DFT results

LAK on r2SCAN geometries predicts that an O atom (bonded to 2 Ga and 1 Zn; 3.51 Å from the defect) at an O vacancy (charge +2; the missing O was bonded to 2 Ga and 1 Zn; nearest metals Ga at 2.0 Å, Zn at 2.1 Å, Zn at 2.7 Å, Ga at 3.2 Å and Ga at 3.2 Å) in amorphous In-Ga-Zn oxide (In:Ga:Zn = 2:3:1) (remark: such values missed their lab check; a learned potential made the glass; includes a lasting rearrangement of the glass) has a NQCC C_Q for ¹⁷O of 4.65 MHz.
HSE06 on r2SCAN geometries gives an O atom (bonded to 3 Ga; 3.49 Å from the defect) at interstitial H (charge -1; as H on metal; nearest metals Ga at 1.6 Å, Ga at 2.3 Å, Ga at 3.0 Å, Ga at 3.1 Å and Ga at 3.2 Å) in amorphous Ga2O3 (remark: such values missed their lab check; a learned potential made the glass; usually not the lowest form at this charge) a NQCC C_Q for ¹⁷O of 2.38 MHz.
LAK on r2SCAN geometries gives an O atom (bonded to 4 In; 2.32 Å from the defect) at an O vacancy holding one H (charge +1; as H on metal; the missing O was bonded to 4 In; nearest metals In at 2.1 Å, In at 2.3 Å, In at 2.3 Å, In at 2.5 Å and In at 3.1 Å) in amorphous In-Ga-Zn-O (In:Ga:Zn = 3:1:1) (remark: such values missed their lab check; a learned potential made the glass) a NQCC C_Q for ¹⁷O of 1.27 MHz.
LAK on r2SCAN geometries gives an O atom (bonded to 4 In at 2.15 to 2.37 Å) in amorphous In-Ga oxide (In:Ga = 3:1) (defect-free, quenched sample 6) (remark: such values missed their lab check; a learned potential made the glass) a NQCC C_Q for ¹⁷O of -2.17 MHz.